Calculated properties

## amorphous indium gallium zinc oxide with an atomic ratio of In:Ga:Zn = 2:1:1, O atom (neighbours Ga at 1.89 Å (which has 5 O), Ga at 1.94 Å (5 O), In at 2.05 Å (6 O)), defect-free, quenched sample 4, 1 eV broadening, energy scale calibrated to ZnO's measured peak
r2SCAN with half a core hole results
remark: not checked against measurements; a learned potential made the glass
peak cross-section of the O K-edge absorption (1st of 3 peaks): 0.97 Mb
peak cross-section of the O K-edge absorption (2nd of 3 peaks): 1.00 Mb
peak cross-section of the O K-edge absorption (3rd of 3 peaks): 0.57 Mb

## aqueous [CeCl2(OH)(H2O)5], dodecahedral, doublet
ωB97M-V/SMD//B3LYP-D4 with no outer waters results
lowest Wiberg bond order from Ce to Cl: 0.37
highest Wiberg bond order from Ce to Cl: 0.55
Wiberg bond order from Ce to hydroxide: 0.82
lowest Wiberg bond order from Ce to water: 0.24
highest Wiberg bond order from Ce to water: 0.27

## short-circuited SrRuO$_{3}$/BaTiO$_{3}$/SrRuO$_{3}$ (001) capacitor with a tetragonal P4mm film and SrO-terminated electrodes, 17 cation planes thick, ending in TiO2, at -0.6% biaxial strain, cubic perovskite SrRuO3 strained to fit the film, abrupt single-domain model
TASK on r2SCAN+rVV10 geometries results
remark: the same calculation in HSE06 missed its lab check; sensitive to spin
electron barrier (interface that the polarization points away from): 1.41 eV
electron barrier (interface that the polarization points toward): 0.42 eV
hole barrier (interface that the polarization points away from): 1.21 eV
hole barrier (interface that the polarization points toward): 2.20 eV

## dissociative electron ionisation of an isolated CFBrI$_{2}$ molecule into CBrI$_{2}$⁺, atomic fluorine and 2 outgoing electrons
CCSD(T)//ωB97X-D3(BJ) results
thermochemical threshold energy at 0 K: 11.81 eV

## β-silicon nitride, substitutional P on the Si site (P$_{Si}$), charge -1, P relaxed off the site, like an interstitial beside a vacancy, no free-carrier scattering, averaged over directions
r2SCAN + T-matrix and Boltzmann transport results
remark: this method missed its lab check on dopants that give free carriers; the defect's scattering is probably a little low; this method makes the pure crystal's conductivity far too high; a defect's relative effect may be much too large
threshold defect concentration (lowering the lattice thermal conductivity at 300 K by 10%): 8.9e+18 cm⁻³
threshold defect concentration (lowering the lattice thermal conductivity at 300 K by 50%): 1.4e+20 cm⁻³

## gas-phase reaction SeH(OtBu) → SeH + OtBu
ωB97M-V//PBE0-D3(BJ) results
remark: not checked against measurements
bond dissociation enthalpy at 298 K: 212.5 kJ/mol
Gibbs energy of reaction at 298 K and 1 bar: 168 kJ/mol
Gibbs energy of reaction at 500 K and 1 bar: 137 kJ/mol
Gibbs energy of reaction at 700 K and 1 bar: 106 kJ/mol

## hydrogen interstitial in an amorphous Al$_{2}$O$_{3}$ capacitor stack with Ru(0001) electrodes, 3.1 Å inside the electrode from interface 1, 10.5×10¹³ per cm²
GGA-PBEsol results
remark: one site in one model; not checked against measurements
formation energy at the electrode's Fermi level (against H2 molecules): 0.08 eV

## single Cr atom on freestanding h-BN monolayer with a 21.8° tilt grain boundary of pentagon-heptagon (5-7) pairs containing N-N bonds, where it lands from above
r2SCAN+rVV10 results
remark: this method missed its lab check
height above the sheet's mid-plane: 2.59 Å

## symmetric W(110)/a-Al$_{2}$O$_{3}$/W(110) capacitor structure, interface 1
HSE results
remark: one small model of the interface; this method failed its lab check
electron barrier from the Fermi level to the oxide's CBM: 1.47 eV

## gas-phase reaction SnMe3(SH) → SnMe3 + SH
a collision-limit estimate on CCSD(T)//PBE0-D3(BJ) results
remark: not checked against measurements
log10 of an upper bound on the high-pressure rate constant in s⁻¹ (200 °C): -18.5
log10 of an upper bound on the high-pressure rate constant in s⁻¹ (300 °C): -12.2
log10 of an upper bound on the high-pressure rate constant in s⁻¹ (400 °C): -7.9

## Sc-doped (11$\bar{2}$1)[1$\bar{1}$00] symmetric tilt GB in hcp Ru, most stable site, one solute atom per 0.84 nm²
r²SCAN results
shortest Sc-Ru distance from the solute: 2.59 Å
Bader charge of the Sc solute: 1.49 e
Hirshfeld magnetic moment of the Sc solute: 0.00 μB
Voronoi volume of the Sc solute: 14.6 Å³

## HfZrO4 (space group Pc), F on O's site next to a vacancy of O, polar orthorhombic phase, Hf and Zr in alternate (001) planes, charge 0, spin 1/2, on the O site with 2 Hf and 1 Zr at a mean 2.11 Å and the O site with 2 Hf and 2 Zr at a mean 2.19 Å, about C1 symmetry
PBEsol on HSE06 geometries results
net spin on all the F atoms: 0.01 electrons
net spin on all the Hf atoms: 0.32 electrons
net spin on all the O atoms: 0.28 electrons
net spin on all the Zr atoms: 0.39 electrons